According to r²SCAN, the (010) surface of Pd3Te2 (Ibam) (10.9 Å film) has a near-Fermi-level density of states (DOS, window half-width ≈ 0.2 eV) of 0.606 states/eV per atom.